First-principles data

With HSE06, we obtain for Ta4V4Ga3Ge (P2/m) a density of states within about 0.4 eV of the Fermi level of 0.482 states/eV per atom and an energy of mixing from TaVGa and TaVGe in the Imma structure of -15.3 meV/atom. With r2SCAN+rVV10, we obtain for the (100) facet of Mg3ZnO4 (P4/nmm) (7.5 Å film) a surface energy of 2.5 J/m2. With r2SCAN-L, we obtain for Ba2CuO3 (Immm) (remark: doubtful: a missing or small moment may come from starting with too little spin, or none) a density of states within about 0.4 eV of the Fermi level of 0.129 states/eV per atom. Calculations on In3AlGaSbAs4 (Cm) with r²SCAN (remark: doubtful: the gap is so narrow that the bands may be inverted) yield a hole mass (harmonic mean over directions) of 0.070 m_e. With r²SCAN, we obtain for the (010) facet of InGa4AsSb4 (Cm) (4.3 Å film) a theoretical smallest direct gap of 1.616 eV. With HSE06, we obtain for the neutral Al_In defect (site 2 of 3) in Sc4In3AlN8 (Pm) (32-atom cell, from the pure elements) (remark: doubtful: it includes the strain energy of another functional's geometry) a defect formation energy of -2.3 eV. Calculations on the (100) facet of Cs2CaCl2I2 (I4/mmm) (5.4 Å film) with HSE03 yield a theoretical smallest direct gap of 4.764 eV. Calculations on the Rh_Co defect in IrCoGa2 (P4/mmm) (1 in 8) with PBEsol yield a density of states within about 0.4 eV of the Fermi level of 0.421 states/eV per atom, a spin polarisation near the Fermi level of 5.79 % and a largest spin moment on one atom of 0.374 μB. Calculations on HfZr2N (C2/m) with PBEsol yield a density of states within about 0.4 eV of the Fermi level of 0.593 states/eV per atom. With PBEsol+DMFT, we obtain for RhCo8 (I4/mmm) a largest lasting moment of a d shell in the paramagnet of 0.697 μB, a largest instantaneous moment of a d shell of 1.611 μB and a mass enhancement of the quasiparticles of 2.062. Calculations on the neutral As_i defect in GaAl5As6 (P2) (24-atom cell) with r²SCAN yield a largest shift of a host atom of 0.999 Å. With PBEsol, we obtain for AuAlSe2 (I-42d) an energy of formation of -0.4 eV/atom. With PET-OMAD-S (machine-learned potential), we obtain for a neutral Te-on-Y antisite (site 2 of 2) in Y6ZnTe3S2 (C2/m) (36-atom cell, from the pure elements) a defect formation energy of 2.1 eV. With HSE06, we obtain for the neutral In_Sc defect in Sc2Ru3In (Cmmm) (24-atom cell) a density of states within about 0.4 eV of the Fermi level of 0.610 states/eV per atom. With r2SCAN+rVV10, we obtain for the neutral Va_Co defect (site 3 of 3) in Co7Pd (P-6m2) (24-atom cell, Co-rich) (remark: doubtful: it includes the strain energy of another functional's geometry) a defect formation energy of 1.8 eV. With r2SCAN+D3(BJ), we obtain for BePbSb2 (I-42d) (remark: doubtful: it includes the strain energy of another functional's geometry) an energy of formation of 0.1 eV/atom.